Simulation summary

| Compound | Space group | Theory | Formation energy [eV per atom] |
|---|---|---|---|
| orthorhombic ZnBa$_{2}$P$_{2}$ | Ibam, #72 | MS1 | -1.0 |